Computed values

Within r²SCAN+rVV10, rhombohedral PbAcSnF7 [No. 160] is found to have a net moment of 0.00 μB/atom.